Simulation summary

hexagonal Pt5In (space group P-62m), Pt-site Fe (Fe_Pt) (next to 2 In and 10 Pt), site fraction 1/30; HSE12; density of states within about 0.4 eV of the Fermi level: 0.472 states/eV per atom; spin polarisation near the Fermi level: -35.05 %; net spin moment of the cell: 10.32 μB; largest spin moment on one atom: 3.911 μB
tetragonal TiPdNi2Ge2 (space group P4mm), Ge-site As (As_Ge) (next to 4 Ni, 4 Pd and 1 Ti), site fraction 1/8; HSE (remark: doubtful: it includes the strain energy of another functional's geometry); substitution energy: -0.60 eV
monoclinic Cs2SrSnGeSe4 (space group Cm); r²SCAN; volume: 34.1 Å³/atom
NiAs-type AlAs (space group P63/mmc), As-site Ge (Ge_As), site fraction 1/36; r²SCAN; lattice constant a: 3.757 Å; lattice constant c: 5.921 Å; mean distance from the doped site to its 6 nearest neighbours: 2.638 Å; change in volume per atom: 0.132 %
monoclinic Ag4Cd2SiGeS8 (space group Pm); r²SCAN; hole mass (harmonic mean over directions): 0.999 m_e; median energy of the optical transitions: 6.005 eV; energy of mixing from Ag2CdSiS4 and Ag2CdGeS4 in the Pmn21 structure: 0.424 meV/atom
rhombohedral Sc3HfPd4 (space group R-3m), (11-20) surface, 11.6 Å thin film; r²SCAN; work function: 3.62 eV
tetragonal Zr2Ir3PtSi4 (space group P-4m2), neutral Zr-site vacancy (V_Zr), 30-atom simulation cell; HSE; density of states within about 0.4 eV of the Fermi level: 0.319 states/eV per atom
half-Heusler ScNiSb, (1 1 0) surface, 8.5 Å thin film; LDA; ionization energy: 3.84 eV
ScAuAg (space group P4/nmm), (100) surface, 7.0 Å film; r²SCAN; density of states within about 0.2 eV of the Fermi level: 0.553 states/eV per atom
Ag2Te2Se (space group C2/m), (100) surface, 3.5 Å film; r²SCAN; work function: 5.16 eV
tetragonal Pd5AuAs (space group P4/mmm), Pd-site Zn (Zn_Pd) (11-fold site), site fraction 1/20; r²SCAN+SOC; density of states within about 0.4 eV of the Fermi level: 0.467 states/eV per atom
Ti2Si3Ge (space group C2); r²SCAN; energy of formation: -0.47 eV/atom
cubic Ir7In (space group Fm-3m), neutral Ir-site vacancy (V_Ir) (next to 2 In and 10 Ir), Ir-rich case, periodic cell with 32 atoms; r²SCAN; defect formation energy: 1.43 eV
monoclinic Co6Si3Ge (space group Cm); GGA-PBEsol; energy of formation: -0.39 eV/atom
orthorhombic RbNa5As2 (space group Immm), neutral As-site vacancy (V_As), 32-atom simulation cell; GGA-PBEsol (remark: doubtful: the moment doesn't fit the electron count, so bands are partly filled on this k-mesh); net spin moment of the cell: 0.586 μB; largest spin moment on one atom: 0.014 μB
ilmenite CdSnO3 (space group R-3), O-site Br (Br_O), site fraction 1/24; LAK (remark: doubtful: it includes the strain energy of another functional's geometry); substitution energy: 4.07 eV
Sc5Sb4Te (space group I4/m), (001) surface, 8.7 Å film; r²SCAN; calculated band gap: 0.00 eV
InAl4N5 (space group I-4), (100) surface, 10.6 Å film; HSE; electron affinity: 4.65 eV
YCo2AlC (space group Cmcm), Hf substituting for Y, 1 in 6; r²SCAN-L (remark: doubtful: it includes the strain energy of another functional's geometry); substitution energy: 0.41 eV
La3AuGa2 (space group P4/mmm); WC (remark: doubtful: it includes the strain energy of another functional's geometry); energy of formation: -0.58 eV/atom
rhombohedral Sn5Si2Ge7 (space group R3m), neutral Sn-site vacancy (V_Sn) (site 5 of 5), 42-atom simulation cell; r²SCAN (remark: doubtful: a label or description may not fit the structure that was computed); density of states within about 0.4 eV of the Fermi level: 0.187 states/eV per atom
trigonal Ag2TeI6 (space group P-31m), free-standing 2D crystal, layer count 4; r²SCAN+D3(BJ); electron affinity: 4.59 eV
Rb2KCoH6 (space group Fm-3m), neutral H vacancy, 40-atom cell, from the pure elements; r²SCAN; defect formation energy: 1.16 eV
hexagonal CsSnSb (space group P63mc), Sb-site Si (Si_Sb), site fraction 1/8; r²SCAN; lattice constant a: 4.489 Å; lattice constant c: 14.17 Å; mean distance from the doped site to its 3 nearest neighbours: 2.701 Å; change in volume per atom: -1.830 %